First-principles data

Calculations on the gas-phase dissociative electron attachment e⁻ + WF5(OEt) → WF5⁻ + OEt with PBE0-D3(BJ)//ωB97X-D3(BJ) (remark: not checked against measurements; a structure keeps a stray imaginary mode) yield a 0 K thermochemical threshold energy of 1.55 eV.